compound, space group, method, remark, result
In4NPAs2, P3m1, PET-MAD-S 1.6 (machine-learned potential), -, formation energy -0.2 eV/atom
hcp Pd, P63/mmc, LAK, -, density of states within about 0.2 eV of the Fermi level 2.430 states/eV per atom; mean Fermi velocity 2.283 10⁵ m/s
TiNi2Al5, I4/mmm, WC, doubtful: it includes the strain energy of another functional's geometry, formation energy -0.6 eV/atom
BaBiCuS2Se, Cmcm, DFT-PBEsol, -, formation energy -0.9 eV/atom
CsNa2SbSe4, I-42m, PBEsol+D3(BJ), -, mean electron effective mass 0.38 m_e
SrAuBi, P63/mmc, DFT-r2SCAN, -, shear modulus (Hill average) 24.53 GPa; Young's modulus (Hill average) 62.75 GPa; elastic constant C11 113.8 GPa; elastic constant C12 59.26 GPa; elastic constant C13 17.55 GPa; elastic constant C33 55.85 GPa
Cd2LaPt, Cmcm, r2SCAN+SOC, -, formation energy -0.7 eV/atom
Pt5Cu, P-62m, DFT-PBEsol, -, formation energy 0.0 eV/atom